Calculated properties

Q: What does harmonic transition-state theory on optB88-vdW//rev-vdW-DF2 give for the reaction Zr(CH3)2(Cp)* → Zr(CH3)(Cp)* + CH3* on Si-terminated ZrSi2(021) (axes c < a < b) (remark: the same calculation in rev-vdW-DF2 missed its lab check on barriers)?
A: The log10 of the rate constant of the forward reaction in s⁻¹ at 200 °C is 9.3, the log10 of the rate constant of the forward reaction in s⁻¹ at 300 °C is 9.7, the log10 of the rate constant of the forward reaction in s⁻¹ at 400 °C is 10.0 and the log₁₀(k_−1/s⁻¹), reverse step, per site with θ = 1 for each reacting adsorbate, T = 300 °C is 1.4.

Task: estimate the DD-PBE0 on HSE06 geometries result for the magnesium-silicon pair (Mg<sub>B</sub>–Si<sub>B</sub>) in h-BN (at the measured lattice, charge +1, spin 1/2, about C1 symmetry, nucleus: Mg with 4 N at 1.92 to 2.19 Å, part of the defect, 2.0 Å from the atom with the most spin) (remark: the isotropic part lacks core polarization).
Answer: ²⁵Mg isotropic hyperfine coupling constant 6.90 MHz and b(²⁵Mg) = (A∥ − a)/2 -0.80 MHz

Task: estimate the hybrid DFT (HSE06) result for a substitutional iridium impurity at the zinc site in wurtzite ZnO in P6<sub>3</sub>mc, no. 186 (remark: spin-orbit coupling matters here, and is left out; less sure for a partly filled d or f shell; the host's gap may be too narrow).
Answer: (0/+1) donor level below the conduction band 0.20 eV

Q: What does TASK on r2SCAN geometries give for Zn<sub>2</sub>SnO<sub>4</sub> (P<sub>4122</sub>) with Mo at 1.5×10²¹ cm⁻³ on 6.25% of Zn sites (dopants: neutral and periodic, site neighbors: 6 O, lattice: undoped r2SCAN, SOC: off) (remark: not checked against measurements)?
A: The calculated ε̄_d(maj) − E<sub>V</sub> of the in-gap Mo d level, majority spin is 1.94 eV, the calculated lower band edge of the majority-channel Mo d gap level with respect to the VBM is 1.75 eV, the calculated upper band edge of the in-gap Mo d level (majority spin) above the VB edge is 2.08 eV, the occupation of the majority-spin Mo d level in the band gap is 100 % and the localisation on the Mo atom of the majority-spin in-gap Mo d band is 78 %.

Task: estimate the PBEsol on r2SCAN geometries result for an extra Ir atom in amorphous Hf2Si2O5N2 (charge 0, mean over cells) (remark: not checked against measurements; a learned potential made the glass).
Answer: barrier to diffuse 10 Å from its lowest-energy site 2.81 eV

Task: estimate the rev-vdW-DF2 result for AlH(CH<sub>3</sub>)<sub>2</sub>(ads) → AlH(CH<sub>3</sub>)(ads) + CH<sub>3</sub>(ads) on Ni<sub>2</sub>Al<sub>3</sub>(10-11) with Al termination.
Answer: r(Al···C) of the scissile bond in the transition structure 2.40 Å, TS imaginary mode frequency with a frozen slab (absolute value) 87 cm-1, Bader charge on the adsorbate in the transition state (net) -0.95 e and zero-point energy correction to the forward activation energy -0.01 eV

Q: What does PBE0-D3(BJ) on r2SCAN+rVV10 geometries give for the reaction Ge-Ge + CH3OH → Ge-OCH3 + H-Ge of one molecule with one Ge-Ge bond in GeSe in the amorphous state (reaction at one typical bond 2.72 Å long, with 2 Se and 1 Ge around the attacked germanium and 2 Se and 2 Ge around the outgoing one, whose remaining bonds lie 114°, 115° and 127° from the reacting bond) (remark: the same calculation in r2SCAN+rVV10 missed its lab check on reaction energies; a learned potential made the glass; includes a lasting rearrangement of the glass)?
A: The E(product) − E(empty glass) − E(free molecule) is 1.25 eV.

Q: What does harmonic transition-state theory on RPBE//rev-vdW-DF2 give for the (CH<sub>3</sub>)<sub>3</sub>CNH<sub>2</sub>* → CH<sub>3</sub>C(CH<sub>2</sub>)(CH<sub>3</sub>)NH<sub>2</sub>* + H* reaction on toluene-precovered (1.1 toluene/nm²) Mo(110) (slab cell with a surface area of 1.75 nm²) (remark: any barrier to entering the layer is left out; may be too fast, as any rise to the separated fragments isn't counted)?
A: The log10(reaction probability per collision from the gas) at 300 °C, site blocking by the layer ignored is -10.9.

Q: What does r2SCAN+rVV10 give for hexamethyldisilazane (HMDS) adsorbed on the bare Pd(111) surface (0.95 intact molecules per nm²)?
A: The Q<sub>Bader</sub>(adsorbate), net is 0.03 e and the adsorbate-induced work function change is -0.74 eV.

Task: estimate the hybrid DFT (HSE06) result for oxygen vacancy near the a-HfO<sub>2</sub>/a-Al<sub>2</sub>O<sub>3</sub> interface (at a depth of 5.5 Å in amorphous HfO<sub>2</sub> from interface 1) (remark: one site in one model; a metastable level; the glass itself may hold the carrier; a lower structure may be missing; this method missed its lab check).
Answer: trap energy E<sub>T</sub> − E<sub>V</sub> for the +2/+1 transition, with respect to the a-HfO<sub>2</sub> valence band 4.65 eV

Q: What does RPBE//rev-vdW-DF2 give for H abstraction from CH<sub>3</sub>CH<sub>2</sub>I* forming CH<sub>3</sub>CHI* and H* on Ir(111) functionalized with 3.1 acac per nm² (1.61 nm² cell, acac: acetylacetonate) (remark: the layer has a lower arrangement that the search missed; the layer rearranges into a higher form than its reference, and a lower one may exist; the search may have missed a lower arrangement of the layer; it binds differently on the clean surface; the clean surface's cell may differ in width)?
A: The ΔE<sub>TS</sub> relative to the clean surface (gas-phase reference for both) is 2.68 eV.

Task: estimate the optB86b-vdW on r2SCAN geometries result for vacancy-assisted gallium migration in trigonal Nb<sub>2</sub>N in P-31m, no. 162 (substitutional on the Nb site, paired with V_Nb) (remark: the same calculation in r2SCAN missed its lab check).
Answer: Q at fixed vacancy concentration 2.71 eV